According to rVV10, CuO2Zn (space group #11) has an average volume per atom of 11.6 Å^3/atom. At the GGA-PBE level, ordered Ta0.5Nb0.5C (space group #187) (+2.4% biaxial strain in the (10-10) plane, other dimensions held) shows a theoretical energy band gap of 0.00 eV. According to PET-OMat-S (machine-learned potential), BInPSb (space group #160) has a lowest ω_opt(Γ) (< 0 if imaginary) of 70.54 1/cm. According to MACE-MPA-0 (machine-learned potential), AlLuO6Sc2 (space group #187) has a bulk modulus of 160 GPa.